DFT results

According to DFT (r2SCAN), an Ag atom occupying a Ti lattice site in rutile (TiO2) (charge -3, atom: Ti with 6 O at 1.85 to 2.02 Å, 2.9 Å from the defect) has a net Bader charge on Ti in the ground state of 2.31 e and a Δq_Bader(Ti) relative to the pristine bulk of -0.03 e.

At the r2SCAN on HSE06 geometries level, Ge on La's site next to Si on La's site in hexagonal La2O3 (P-3m1) (charge +1, spin 1/2, about C1 symmetry, nucleus: La with 7 O at 2.33 to 2.76 Å, 3.44 Å from the atom with the most spin, mean of 2 alike) (remark: this charge is never the stable one) shows a spin-up minus spin-down electron count in the atom's Voronoi cell of 0.003 electrons.

According to harmonic transition-state theory on RPBE//rev-vdW-DF2, the reaction SiH4* → SiH3* + H* on Si-terminated Mo3Si(110) precovered with 3.0 CO per nm² (periodic surface cell of 1.35 square nanometres) has a log₁₀ of the forward rate constant kf (s⁻¹) at 200 °C of 11.2, a log₁₀ of the forward rate constant kf (s⁻¹) at 300 °C of 11.6, a log₁₀ of the forward rate constant kf (s⁻¹) at 400 °C of 11.9, a log10 of the reverse rate constant in s⁻¹ at 300 °C, per site at unit coverages of 12.8 and a log10(sr) at 300 °C, with sr the reactive sticking coefficient without blocking by the layer of 0.0.

According to TASK on r2SCAN+rVV10 geometries, a shorted capacitor of polar (Pca21) ZrO2 (001) between Mo(110) electrodes (8 cation planes thick, bcc Mo strained to fit the film, abrupt single-domain model, polarization counted from cubic fluorite, with 1/2 O removed for each outermost cation at its top interface, polarized toward the top interface) (remark: not checked against measurements) has an n-type Schottky barrier shift at the top interface with respect to the stoichiometric case of -0.41 eV.

At the r2SCAN on HSE06 geometries level, the Al vacancy neighboring a N atom occupying an O lattice site in theta-Al2O3 (C2/m) (charge state -1, S = 1/2, at the Al site coordinated by 4 O (mean bond length 1.77 Å) and the O site coordinated by 3 Al (mean bond length 1.79 Å), approximately C1 symmetry) (remark: this charge is never the stable one) shows a total aluminum spin population of 0.03 electrons, a total nitrogen spin population of 0.58 electrons and a total oxygen spin population of 0.39 electrons.

At the r2SCAN ΔSCF level, a vanadium atom occupying a Si lattice site neighboring a B atom occupying a Si lattice site in 4H-SiC (P63mc) (4H polytype, charge 0, on the Si site with 4 C at 1.89 to 1.90 Å and the Si site with 4 C at 1.88 to 1.89 Å, atom: C with 1 B at 1.82 Å, 1 V at 1.90 Å and 2 Si at 1.90 Å, 1.8 Å from the defect) (remark: such values missed their lab check) shows a C 1s BE shift referenced to the same crystallographic site in the pristine host of -0.16 eV, a C 1s XPS chemical shift vs. the mean of all carbon sites in the defect-free crystal of -0.19 eV, an initial-state contribution to the C 1s core-level shift relative to the same site in the perfect crystal of 0.23 eV and a final-state relaxation contribution to the C 1s BE shift from the perfect-lattice value at the same site of -0.39 eV.

At the PBEsol on HSE06 geometries level, the O vacancy neighboring a F atom occupying an O lattice site in o-HfO2 (Pca21) (charge 0, spin 1/2, on the O site with 3 Hf at a mean 2.10 Å and the O site with 4 Hf at a mean 2.18 Å, about C1 symmetry, nucleus: Hf with 7 O at 2.03 to 2.26 Å, 5.9 Å from the atom with the most spin) (remark: hardly checked against measurements for such a metal; the electron may be partly the host's own; the orbital term is left out, and may be large; the isotropic part lacks core polarization) shows an isotropic hyperfine coupling constant of ¹⁷⁷Hf of 10.3 MHz and a dipolar ¹⁷⁷Hf hyperfine coupling constant T (A∥ = a_iso + 2T) of 0.47 MHz.

According to HISS, fluorine substituting for oxygen in amorphous Ga2O3 (remark: a learned potential made the glass; not checked against measurements; a lower hop is often missed; one hop doesn't show how mobile it is) has a standard deviation over sites of the lowest single-hop barrier for F migration, charge +1 of 0.67 eV.

At the rev-vdW-DF2 level, Ru(tmm)(CO)3 adsorbed on Ru(0001) precovered with 7.5 CO per nm² (1.59 nm² cell, tmm: trimethylenemethane) (remark: this method missed its lab check on clean surfaces; an adsorbed state may be short-lived) shows an adsorption energy penalty vs. the clean surface (positive = weaker binding) of 0.69 eV.

According to HSE06 on r2SCAN geometries, an O atom (bonded to 1 In and 2 Zn; 3.40 Å from the defect) at an O vacancy (charge +2; the missing O was bonded to 2 In and 1 Ga; nearest metals Ga at 2.0 Å, In at 2.2 Å, In at 2.5 Å, Ga at 3.3 Å and Zn at 3.6 Å) in amorphous In-Ga-Zn-O (In:Ga:Zn = 2:1:2) (remark: such values missed their lab check; a learned potential made the glass; includes a lasting rearrangement of the glass; the sign means little, as η is near 1) has a C_Q (e²qQ/h) of ¹⁷O of -1.55 MHz.

At the rev-vdW-DF2 level, an ordered monolayer of the amine C10H6F17N (R-NH2 → RNH2*, R = 1H,1H,2H,2H-perfluorodecyl) on bare GaN(10-10) (3.04 molecules per nm², 1 per cell) (remark: not checked against measurements; protons moved, so the layer isn't quite the equation's product) shows a reaction energy per molecule relative to the uncoated surface and gas-phase molecules (negative = favorable) of -2.75 eV and an areal reaction energy ΔE/A (uncoated surface and gas as reference, ΔE < 0 favorable) of -8.4 eV/nm².

At the RPBE at r2SCAN's lattice level, a Si atom occupying a Ge lattice site neighboring an As atom occupying a Ge lattice site in argutite (GeO2) (charge state -1, C_2v symmetry) shows a mean Si–O distance (defect Si to 4 O neighbours) of 1.763 angstrom.

At the transition-state theory on r2SCAN+rVV10 level, the reaction Nb-O + CH3OH → Nb-OCH3 + H-O of one molecule with one Nb-O bond in amorphous Nb2O5 (at one 2.05 Å bond picked as typical, with the attacked Nb bonded to 7 O, and the leaving O to 2 Nb at an angle of 110° to the bond) (remark: not checked against measurements; a learned potential made the glass; other bonds change too; the search is unsure in glasses with a metal; includes the molecule's move from another atom, where it may react more easily; the attacked bond doesn't fully break; no tunnelling or back reaction) shows a log10 of the first-order rate constant in s⁻¹ at 400 °C for a molecule adjacent to the bond of 2.9 and a log10 of the first-order rate constant in s⁻¹ at 900 °C for a molecule adjacent to the bond of 6.9.

At the r2SCAN molecular dynamics level, the recoil ejection of WH from the surface of (110)-oriented tungsten with 28.3 × 10¹⁴ hydrogen atoms/cm² added to its bare surface (kick along the outward normal to the group WH as a whole, which has 10 W-W and 4 W-H bonds to the surface and whose W lies 1.73 Å below the highest atom, 0.85 nm² cell at 0 K, one trajectory after a recoil of 11.28 eV, the departing fragment being the kicked atoms with any ligands that hung on them, less any that have broken away) shows a vertical rise of the escaping fragment at 16.19 fs of 0.54 angstrom, a vertical rise of the escaping fragment at 31.8 fs of 1.02 angstrom, a vertical rise of the escaping fragment at 50.73 fs of 1.54 angstrom, a vertical rise of the escaping fragment at 71.3 fs of 2.01 angstrom, a vertical rise of the escaping fragment at 96.99 fs of 2.51 angstrom and a vertical rise of the escaping fragment at 130.39 fs of 3.01 angstrom.

At the DFT (PBEsol) level, B randomly substituted for Al in NiAl (Pm-3m) (Al-site fraction 24%, overall site fraction 11.8/100) (remark: the lattice partly rebuilt itself on relaxing; not fully relaxed) shows a minimum interatomic distance r_min for B-B pairs of 2.24 angstrom, a shortest B–Al distance of 2.21 angstrom, a shortest B–Ni distance of 1.94 angstrom, a minimum interatomic distance r_min for Al-Al pairs of 2.56 angstrom, a shortest Al–Ni distance of 2.27 angstrom and a minimum interatomic distance r_min for Ni-Ni pairs of 2.29 angstrom.

According to hybrid DFT (HSE06), B on Si's site next to Te on Si's site in diamond cubic Si (Fd-3m) (charge 0, spin 1/2, about Cs symmetry, nucleus: Si with 3 Si at 2.34 Å and 1 Te at 2.64 Å, 4.21 Å from the atom with the most spin) (remark: the cell is far too small for this state; sensitive to the k-mesh; the isotropic part lacks core polarization) has a Si-29 contact hyperfine constant of -5.50 MHz and an anisotropic HF interaction constant b for ²⁹Si (defined by A∥ = a + 2b) of -6.92 MHz.